Calculated properties

Mg2La2CuAgP4 (No. 8) by r2SCAN+rVV10 => volume 21.2 Å³/atom
LaTaGe (No. 129) by PBEsol => resistivity times mean free path, ρλ (in the basal plane) 18.02 10⁻¹⁶ Ω m², resistivity times mean free path, ρλ (along c) 34.74 10⁻¹⁶ Ω m², Poisson's ratio (Hill average) 0.357
TaFeAuAl (F-43m) by mBEEF (remark: not the ground state) => formation energy -0.24 eV/atom
beta-NiAl, +1% uniaxial strain along [110] by optB88-vdW => lowest optical phonon at the zone centre (negative if imaginary) 269.9 cm⁻¹
ScRhNiLi (No. 216) by r2SCAN => formation energy -0.42 eV/atom
LaYO3 (No. 148) by HSE06 => computed smallest direct gap 5.898 eV
Mn3ZnS2Te2 (No. 160), on the lattice of Cd3ZnS2Te2 by PBEsol => density of states within about 0.2 eV of the Fermi level 0.388 states/eV per atom, spin polarisation near the Fermi level -79.27 %, largest spin moment on one atom 4.451 μB
SrH2CaO2BrCl (No. 8), on the lattice of SrH2PbO2BrCl by HSE06 => computed smallest direct gap 5.742 eV
AsP5 (No. 8) by r2SCAN+D3(BJ)-ATM => formation energy 0.03 eV/atom
TaMoS3Te (No. 156), +1% biaxial strain in the (0001) plane by rVV10 (remark: doubtful: two programs disagree under rVV10) => density of states within about 0.2 eV of the Fermi level 0.513 states/eV per atom
Sc2Co3Ir3B4 (Cmmm) by WC => density of states within about 0.4 eV of the Fermi level 0.516 states/eV per atom
FeNi4 (Immm), +1.5% biaxial strain in the (100) plane by PET-OMat-S (machine-learned potential) => energy relative to the unstrained cell 5.779 meV/atom, mean in-plane stress, positive in tension 5.511 GPa
Rb2KTlI4 (P2/m) by revTPSS (remark: doubtful) => hole mass (harmonic mean over directions) 1.708 m_e
Ac2NOCl (No. 156) by PBEsol => static dielectric constant 12.4
SbPO5 (No. 129) by r2SCAN => highest zone-centre vibration of the computed cell 1161 cm⁻¹
IrGaS (No. 31) by r2SCAN => electron effective mass 0.57 m_e
Mg2HfZrN4 (No. 10) by MS1 => volume 11.3 Å³/atom
Nb2SnSe6 (No. 164) by rVV10 => volume 24.2 Å³/atom
Na2YGaS4 (I-4) by r2SCAN (remark: doubtful: two programs disagree under PBEsol) => lattice constant c 10.17 Å
Sc4HfTiIn6 (No. 139) by r2SCAN => formation energy -0.46 eV/atom
TaVMo2 (No. 12) by r2SCAN+D3(BJ)-ATM+SOC => formation energy -0.07 eV/atom
CsK2I3 (No. 164) by PET-OMat-S (machine-learned potential) => volume 50.8 Å³/atom
ReFeNi (No. 156) by PBEsol (remark: not the ground state) => volume 12.1 Å³/atom
CsMg4SbBi2 (No. 123) by SevenNet-l3i5 (machine-learned potential) => bulk modulus 15 GPa